Computed values

When Sn₂Rh (space group I4/mcm, No. 140) is calculated with DFT-HSE06, the maximum zone-centre vibrational frequency of the computational cell is 237.9 cm-1. When Cd₂Cu₂Ba₂S₅ (space group C2/m, No. 12) (under uniaxial strain of -2% in the [001] direction) is calculated with r2SCAN+rVV10, the atomic volume is 22.4 Å^3/atom. We ran vdW-DF3-opt2 on ZrHfCa₂SbP₃ (space group Pm, No. 6) (+1% (001) biaxial strain) and found that its N(E) within ~0.2 eV of E_F is 0.177 states/eV per atom. When CrGe (chromium monogermanide) (space group P2₁3, No. 198) (+1.5% (001) biaxial strain) is calculated with PBEsol+DMFT, the maximum dynamically screened moment of a d shell in the paramagnetic state is 1.452 Bohr magnetons, the largest unscreened (instantaneous) d-shell local moment is 2.483 Bohr magnetons and the quasiparticle mass renormalisation is 2.891. We ran DFT-r2SCAN on Ag3SO4F (space group P-43m) and found that its atomic volume is 13.8 Å^3/atom. We ran DFT-r2SCAN on CdPd₂Ti (space group P4/mmm, No. 123) (at the lattice parameters of TiPd₂In) and found that its N(E) within ~0.2 eV of E_F is 0.864 states/eV per atom, its avg. Fermi velocity v_F is 3.146 10⁵ m/s, its direction-averaged Drude plasma frequency is 4.467 eV, its free-carrier plasma energy in the ab plane is 4.541 eV, its unscreened plasma frequency along c is 4.315 eV and its (ρλ)_avg over directions is 10.32 10⁻¹⁶ Ω m². We ran DSH on Bi₂Ba₂O₅ (space group P2₁/c, No. 14) and found that its calculated E_g^dir is 3.904 eV. When BeZnGe2As4 (space group I-4) is calculated with vdW-DF3-opt2, the formation enthalpy is -0.14 eV atom⁻¹. When Cu2CdGeSe3Te (space group Cm) is calculated with vdW-DF3-opt2, the calculated electronic band gap is 0.00 eV. We ran MACE-MPA-0 (machine-learned potential) on ZnAuLaCa (space group F4̄3m, No. 216) and found that its lowest ω_opt(Γ) (< 0 if imaginary) is 49.36 cm-1. When Ga₂CuAgO₄ (space group P6̄m2, No. 187) (pressurized to 1.5 GPa) is calculated with PBEsol+U, the calculated electronic band gap is 1.03 eV. We ran HISS on NbNiCu2 (space group P4mm) (on the lattice of MoNiCu2) (remark: without LO-TO splitting) and found that its maximum zone-center phonon frequency (no LO-TO splitting) is 281 cm-1. When Cs4BiAsSb4 (space group Fmm2) (on the lattice of Fr4BiAsSb4) is calculated with PET-MAD-S 1.6 (machine-learned potential), the lowest ω_opt(Γ) (< 0 if imaginary) is 20.30 cm-1. We ran HISS on Mo₂VZr₂ (space group R3̄m, No. 166) and found that its lowest ω_opt(Γ) (< 0 if imaginary) is 132.5 cm-1. We ran DFT-HSE06 on Tl₃YAc₂Te₆ (space group C2/m, No. 12) (+1% (010) biaxial strain) and found that its atomic volume is 39.3 Å^3/atom. We ran DFT-HSE06 on MgLi₂Br₃Cl (space group Amm2, No. 38) and found that its electron effective mass m* is 0.34 m₀.